First-principles data

In the lab, Al2Cu (I4/mcm) shows a formation enthalpy of -9.75 kcal/mol (298 K). Calculations on θ-Al2Cu (space group I4/mcm) with DFT (LDA) (remark: doubtful: it includes the strain energy of another functional's geometry) yield a formation enthalpy of -0.19 eV/atom.